Computed values

| crystal | symmetry | system | theory | remark | highest zone-center phonon frequency [cm⁻¹] |
|---|---|---|---|---|---|
| Ga₃CuIn₂O₆ | No. 12 | - | r2SCAN | without LO-TO splitting | 647 |
| RbMgCl3 | Pm-3m | +0.5% biaxial strain in the (110) plane | r2SCAN+D4 | without LO-TO splitting | 275 |